Calculated properties

At the r2SCAN + T-matrix and Boltzmann transport level, chromium on the carbon site (Cr_C) in 4H-silicon carbide [P6₃mc, #186] (4H polytype, quasi-cubic C site, neutral charge state with 2 unpaired electrons, Cr relaxed off-site into an interstitial–vacancy-like pair, defect concentration 1 × 10²⁰ cm⁻³) (remark: this method missed its lab check; leaves out scattering by the defect's spin or reorientation) shows a mean phonon-defect scattering rate (2 THz) of 0.64 ns⁻¹, a mean phonon-defect scattering rate (3 THz) of 4.2 ns⁻¹, a mean phonon-defect scattering rate (4 THz) of 23 ns⁻¹, a mean phonon-defect scattering rate (6 THz) of 360 ns⁻¹, a mean phonon-defect scattering rate (8 THz) of 210 ns⁻¹ and a mean phonon-defect scattering rate (12 THz) of 170 ns⁻¹.

At the HSE06 (partly with r2SCAN force constants) + T-matrix and Boltzmann transport level, Be on Ga's site in ZnInGaO4 [R3m] (ordered model, charge -1, no free-carrier scattering, 1e20 defects/cm³) (remark: the same calculation in r2SCAN missed its lab check on dopants that give free carriers; the defect's scattering is probably a little low; the real, disordered material conducts heat much less well) shows a mean phonon-defect scattering rate (1.5 THz) of 2.0 ns⁻¹.

According to HSE06 (partly with r2SCAN force constants) + T-matrix and Boltzmann transport, Co on Al's site in wurtzite AlN [P63mc] (charge +1, 5 unpaired electrons, no free-carrier scattering, 1e20 defects/cm³) (remark: the same calculation in r2SCAN missed its lab check on dopants that give free carriers; the defect's scattering is probably a little low; leaves out scattering by the defect's spin or reorientation) has a mean phonon-defect scattering rate (2 THz) of 0.28 ns⁻¹, a mean phonon-defect scattering rate (3 THz) of 1.7 ns⁻¹, a mean phonon-defect scattering rate (4 THz) of 7.1 ns⁻¹, a mean phonon-defect scattering rate (6 THz) of 100 ns⁻¹, a mean phonon-defect scattering rate (8 THz) of 78 ns⁻¹ and a mean phonon-defect scattering rate (12 THz) of 97 ns⁻¹.

According to HSE06 (partly with r2SCAN force constants) + T-matrix and Boltzmann transport, beryllium on the gallium site (Be_Ga) in β-gallium oxide (tetrahedral Ga position, defect charge +1, defect conc. 1E20/cm³, carrier–phonon scattering omitted) (remark: the same calculation in r2SCAN missed its lab check on dopants that give free carriers; the defect's scattering is probably a little low) has a mean phonon-defect scattering rate (1.5 THz) of 7.3 ns⁻¹, a mean phonon-defect scattering rate (2 THz) of 37 ns⁻¹, a mean phonon-defect scattering rate (3 THz) of 96 ns⁻¹, a mean phonon-defect scattering rate (4 THz) of 95 ns⁻¹ and a mean phonon-defect scattering rate (6 THz) of 110 ns⁻¹.

At the PBEsol (partly with r2SCAN force constants) + T-matrix and Boltzmann transport level, yttrium on the gallium site (Y_Ga) in gallium antimonide-I (neutral, off-site Y, vacancy–interstitial-like, defect concentration 1×10²⁰ cm⁻³) (remark: the same calculation in r2SCAN missed its lab check; from a small supercell, whose images affect the defect strongly; the host's gap nearly or wholly closes in this functional) shows a mean phonon-defect scattering rate (0.5 THz) of 0.47 ns⁻¹, a mean phonon-defect scattering rate (1 THz) of 51 ns⁻¹, a mean phonon-defect scattering rate (1.5 THz) of 86 ns⁻¹, a mean phonon-defect scattering rate (2 THz) of 130 ns⁻¹ and a mean phonon-defect scattering rate (3 THz) of 180 ns⁻¹.

According to HSE06 (partly with r2SCAN force constants) + T-matrix and Boltzmann transport, Co on C's site in C [Fd-3m] (charge -2, 3 unpaired electrons, no free-carrier scattering, 1e20 defects/cm³) (remark: the same calculation in r2SCAN missed its lab check on dopants that give free carriers; leaves out scattering by the defect's spin or reorientation; from a small supercell, whose images affect the defect strongly) has a mean phonon-defect scattering rate (4 THz) of 1.2 ns⁻¹, a mean phonon-defect scattering rate (6 THz) of 15 ns⁻¹, a mean phonon-defect scattering rate (8 THz) of 550 ns⁻¹, a mean phonon-defect scattering rate (12 THz) of 81 ns⁻¹, a mean phonon-defect scattering rate (16 THz) of 130 ns⁻¹ and a mean phonon-defect scattering rate (24 THz) of 120 ns⁻¹.

At the HSE06 (partly with r2SCAN force constants) + T-matrix and Boltzmann transport level, gadolinium on the indium site (Gd_In) in cubic indium oxide (In site with C2 symmetry, neutral charge state, defect concentration 1 × 10²⁰ cm⁻³) (remark: the same calculation in r2SCAN missed its lab check) shows a mean phonon-defect scattering rate (0.5 THz) of 0.0057 ns⁻¹, a mean phonon-defect scattering rate (1 THz) of 0.10 ns⁻¹, a mean phonon-defect scattering rate (1.5 THz) of 0.69 ns⁻¹, a mean phonon-defect scattering rate (2 THz) of 3.6 ns⁻¹, a mean phonon-defect scattering rate (3 THz) of 27 ns⁻¹ and a mean phonon-defect scattering rate (4 THz) of 24 ns⁻¹.

According to PBEsol (partly with r2SCAN force constants) + T-matrix and Boltzmann transport, titanium on the magnesium site (Ti_Mg) in periclase (magnesium oxide) (defect charge +1, spin moment 1 μ_B, 1×10²⁰ defects per cm³, phonon-electron scattering not included) (remark: the same calculation in r2SCAN missed its lab check on dopants that give free carriers; the defect's scattering is probably a little low; leaves out scattering by the defect's spin or reorientation; sensitive to a small gap between the defect's levels) has a mean phonon-defect scattering rate (2 THz) of 0.15 ns⁻¹, a mean phonon-defect scattering rate (3 THz) of 0.67 ns⁻¹, a mean phonon-defect scattering rate (4 THz) of 2.3 ns⁻¹, a mean phonon-defect scattering rate (6 THz) of 38 ns⁻¹, a mean phonon-defect scattering rate (8 THz) of 57 ns⁻¹ and a mean phonon-defect scattering rate (12 THz) of 110 ns⁻¹.

At the PBEsol (partly with r2SCAN force constants) + T-matrix and Boltzmann transport level, silver on the zinc site (Ag_Zn) in wurtzite zinc oxide [P6₃mc, #186] (charge state -1, free-carrier scattering neglected, defect concentration 1 × 10²⁰ cm⁻³) (remark: the same calculation in r2SCAN missed its lab check on dopants that give free carriers; the defect's scattering is probably a little low; rough, as an atom is too loosely held to be harmonic) shows a mean phonon-defect scattering rate (1.5 THz) of 23 ns⁻¹, a mean phonon-defect scattering rate (2 THz) of 25 ns⁻¹, a mean phonon-defect scattering rate (3 THz) of 63 ns⁻¹ and a mean phonon-defect scattering rate (4 THz) of 61 ns⁻¹.

At the r2SCAN + T-matrix and Boltzmann transport level, sulfur on the germanium site (S_Ge) in zinc-blende Ge₀.₅Si₀.₅ (modeled as ordered, uncharged defects at 1E20/cm³) (remark: this method missed its lab check; rough, as its electronic state depends on the k-points; the real, disordered material conducts heat much less well; rough, as a distortion around the defect is nearly unstable; sensitive to a small gap between the defect's levels) shows a mean phonon-defect scattering rate (0.5 THz) of 1.8 ns⁻¹, a mean phonon-defect scattering rate (1 THz) of 94 ns⁻¹, a mean phonon-defect scattering rate (1.5 THz) of 480 ns⁻¹, a mean phonon-defect scattering rate (2 THz) of 140 ns⁻¹, a mean phonon-defect scattering rate (3 THz) of 91 ns⁻¹ and a mean phonon-defect scattering rate (4 THz) of 85 ns⁻¹.

At the HSE06 (partly with r2SCAN force constants) + T-matrix and Boltzmann transport level, a substitutional niobium atom (Nb_Ge) in germanium-I (q = 0, S = 1/2, Nb displaced from the lattice site, akin to an interstitial–vacancy complex, defect density 1e20 cm⁻³) (remark: the same calculation in r2SCAN missed its lab check; leaves out scattering by the defect's spin or reorientation; rough, as its electronic state depends on the k-points) shows a mean phonon-defect scattering rate (0.5 THz) of 0.086 ns⁻¹, a mean phonon-defect scattering rate (1 THz) of 1.6 ns⁻¹, a mean phonon-defect scattering rate (1.5 THz) of 18 ns⁻¹, a mean phonon-defect scattering rate (2 THz) of 90 ns⁻¹, a mean phonon-defect scattering rate (3 THz) of 140 ns⁻¹ and a mean phonon-defect scattering rate (4 THz) of 140 ns⁻¹.

At the r2SCAN + T-matrix and Boltzmann transport level, carbon on the oxygen site (C_O) in cassiterite (tin dioxide) (defect charge -1, spin moment 1 μ_B, 1×10²⁰ defects per cm³, phonon-electron scattering not included) (remark: this method missed its lab check on dopants that give free carriers; the defect's scattering is probably a little low; leaves out scattering by the defect's spin or reorientation) shows a mean phonon-defect scattering rate (1.5 THz) of 0.26 ns⁻¹, a mean phonon-defect scattering rate (2 THz) of 0.89 ns⁻¹, a mean phonon-defect scattering rate (3 THz) of 11 ns⁻¹, a mean phonon-defect scattering rate (4 THz) of 25 ns⁻¹, a mean phonon-defect scattering rate (6 THz) of 25 ns⁻¹ and a mean phonon-defect scattering rate (8 THz) of 55 ns⁻¹.

According to PBEsol (partly with r2SCAN force constants) + T-matrix and Boltzmann transport, antimony on the gallium site (Sb_Ga) in wurtzite gallium nitride (defect charge +1, spin moment 1 μ_B, 1×10²⁰ defects per cm³, phonon-electron scattering not included) (remark: the same calculation in r2SCAN missed its lab check on dopants that give free carriers; the defect's scattering is probably a little low; leaves out scattering by the defect's spin or reorientation) has a mean phonon-defect scattering rate (1 THz) of 1.0 ns⁻¹, a mean phonon-defect scattering rate (1.5 THz) of 9.8 ns⁻¹, a mean phonon-defect scattering rate (2 THz) of 110 ns⁻¹, a mean phonon-defect scattering rate (3 THz) of 150 ns⁻¹, a mean phonon-defect scattering rate (4 THz) of 55 ns⁻¹ and a mean phonon-defect scattering rate (6 THz) of 42 ns⁻¹.

According to PBEsol (partly with r2SCAN force constants) + T-matrix and Boltzmann transport, hafnium on the aluminum site (Hf_Al) in zinc-blende aluminum antimonide (charge state +1, free-carrier scattering neglected, defect concentration 1 × 10²⁰ cm⁻³) (remark: the same calculation in r2SCAN missed its lab check on dopants that give free carriers; the defect's scattering is probably a little low) has a mean phonon-defect scattering rate (0.5 THz) of 0.42 ns⁻¹, a mean phonon-defect scattering rate (1 THz) of 27 ns⁻¹, a mean phonon-defect scattering rate (1.5 THz) of 120 ns⁻¹, a mean phonon-defect scattering rate (2 THz) of 69 ns⁻¹ and a mean phonon-defect scattering rate (3 THz) of 18 ns⁻¹.